GGA-PBEsol predicts that ordered ZnSnAs0.25P1.25Sb0.5 in P1 has an energy of mixing from Zn2Sn2As3Sb and Zn2Sn2P3Sb in the C2 structure of -0.496 meV/atom.